[DFT (r2SCAN)] Fe₃Lu₂O₇(0001) surface in P6₃/mmc, hexagonal: surface energy per unit area = 0.8 J/m^2
[DFT (r2SCAN)] MoPd₈(301) surface in I4/mmm, tetragonal: surface energy per unit area = 1.7 J/m^2
[r²SCAN+rVV10] pyrite-type MgSe₂(100) surface: surface energy per unit area = 0.5 J/m^2
[DFT (r2SCAN)] AlHf₂Nb(100) surface in Fm3̄m, cubic: surface energy per unit area = 2.1 J/m^2
[DFT (r2SCAN)] Ni₂Sc₂Sn(010) surface in Cmmm, orthorhombic, non-spin-polarized: surface energy per unit area = 1.4 J/m^2
[r²SCAN+rVV10] Hf₃Li₅Se₈(111) surface in P4₃32, cubic: surface energy per unit area = 0.8 J/m^2
[DFT (r2SCAN)] MnSe₅Zn₄(302̄) surface in Cm, monoclinic: surface energy per unit area = 0.4 J/m^2
[DFT (r2SCAN)] NbPtGe in Pnma, (111) surface (remark: perhaps lowered by a distortion): surface energy per unit area = 1.6 J/m^2